According to r²SCAN, rhombohedral ordered Sn<sub>0.875</sub>Si<sub>0.125</sub> (R3m) (+0.75% biaxial strain in the (11-20) plane) has a volume per atom of 34 Å³ per atom.
According to optB88-vdW, orthorhombic Bi<sub>2</sub>Sc<sub>3</sub>S (Immm) has a DOS within ~0.2 eV of E<sub>F</sub> of 0.461 states/eV per atom.